DFT results

compound; space group; method; electron DOS effective mass [m_e]; effective DOS Nc (T = 300 K) [cm⁻³]; energy distance from the lowest conduction band to the next [eV]; effective mass (holes) [m_e]; hole density-of-states effective mass [m_e]; valence band effective density of states Nv at 300 K [cm⁻³]
Cu2ZnF8; P4/mcc; r2SCAN meta-GGA; 4.9; 2.7e+20; 0.00; 5.8; 5.6; 3.3e+20